Crystal & Symmetry & Functional & Result \\
\hline
CeGdO$_{2}$I$_{2}$ & P4mm, tetragonal & r²SCAN+rVV10 & effective mass of conduction electrons within the a–b plane 2.2 m₀ \\
SrSnO3 & P4/mbm & DFT (r2SCAN) & effective mass of conduction electrons within the a–b plane 0.30 m₀; electron effective mass along c 0.28 m₀ \\
Hf$_{2}$FePtBi$_{2}$ & I$\bar{4}$2d, tetragonal & DFT (r2SCAN) & effective mass of conduction electrons within the a–b plane 0.15 m₀; electron effective mass along c 0.12 m₀ \\
Ta$_{3}$Se$_{2}$ & Aem2, orthorhombic & r²SCAN+rVV10 & electron effective mass along c 0.32 m₀; a-axis electron effective mass 1.4 m₀; conduction-band effective mass along b 1.6 m₀ \\
K$_{2}$GeSi$_{6}$O$_{15}$ & Cc, monoclinic & DFT (r2SCAN) & electron effective mass at 12° from the normal to the ab plane 0.49 m₀; conduction-band effective mass along b 0.50 m₀; effective mass of electrons at an angle of 12° to the crystallographic a axis 0.51 m₀ \\
Li2RuCdH6 & Cm & DFT (r2SCAN) & electron effective mass at 2° from the normal to the ab plane 0.51 m₀; conduction-band effective mass along b 1.1 m₀; effective mass of electrons at an angle of 2° to the crystallographic a axis 1.9 m₀ \\
K$_{4}$Mn$_{3}$F$_{12}$ & I4$_{1}$/amd, tetragonal & r²SCAN+U & effective mass of conduction electrons within the a–b plane 15 m₀; electron effective mass along c 9.1 m₀ \\
C$_{24}$H$_{24}$FeN$_{6}$O$_{2}$Se$_{2}$ & P$\bar{1}$, triclinic & r²SCAN+rVV10 & electron effective mass along an axis tilted 18 degrees from [1$\bar{1}$0] 2.1 m₀; electron effective mass along an axis tilted 15 degrees from [101] 6.2 m₀; electron effective mass along an axis tilted 3 degrees from [11$\bar{1}$] 15 m₀ \\
C$_{14}$H$_{9}$Cl$_{2}$N & P$\bar{1}$, triclinic & r²SCAN+rVV10 & electron effective mass along an axis tilted 16 degrees from [10$\bar{1}$] 6.4 m₀; effective electron mass at 14° to the b* axis 19 m₀; electron effective mass along an axis tilted 15 degrees from [101] 21 m₀ \\
InBr2Cl & Cm & r²SCAN+rVV10 & electron effective mass along an axis tilted 7 degrees from [101] 0.39 m₀; electron effective mass along an axis tilted 7 degrees from [10$\bar{1}$] 0.48 m₀; conduction-band effective mass along b 0.51 m₀ \\
SrIn$_{4}$S$_{7}$ & Pmmn, orthorhombic & r²SCAN+rVV10 & conduction-band effective mass along b 0.22 m₀; electron effective mass along c 0.35 m₀; a-axis electron effective mass 0.35 m₀ \\
Tl$_{2}$SrCdCl$_{6}$ & R$\bar{3}$, rhombohedral & r²SCAN+rVV10 & effective mass of conduction electrons within the a–b plane 0.93 m₀; electron effective mass along c 0.63 m₀ \\
CsRbNaP & P$\bar{3}$m1, trigonal & r²SCAN+rVV10 & effective mass of conduction electrons within the a–b plane 0.19 m₀; electron effective mass along c 0.26 m₀ \\
Tl$_{2}$HgSnI$_{4}$ & C2/m, monoclinic & r²SCAN+rVV10 & effective mass of electrons at an angle of 8° to the crystallographic a axis 0.28 m₀; conduction-band effective mass along b 0.31 m₀; electron effective mass at 8° from the normal to the ab plane 0.36 m₀ \\
C$_{19}$H$_{20}$Ru & P$\bar{1}$, triclinic & r²SCAN+rVV10 & effective mass of electrons at an angle of 2° to the crystallographic a axis 4.3 m₀; effective electron mass at 8° to the b* axis 14 m₀; electron effective mass at 9° from the c axis 46 m₀ \\
CdAmTiSbO$_{7}$ & Imma, orthorhombic & DFT (r2SCAN) & a-axis electron effective mass 6.6 m₀; conduction-band effective mass along b 7.3 m₀; electron effective mass along c 40 m₀ \\